DFT results

Task: estimate the r2SCAN molecular dynamics result for the recoil ejection of H from the surface of molybdenum (110) (clean starting surface, added hydrogen coverage 28.6 nm⁻²) (outermost H atom with 1 H-Mo bond to the surface, recoil along the outward surface normal, 0.84 nm² cell, 0 K) (remark: this method missed its lab check on differences between elements' cohesive energies).
Answer: recoil energy at the ejection threshold 2.76 eV and ratio of the threshold recoil energy Tth to the fixed-atom removal energy E_rem 1.02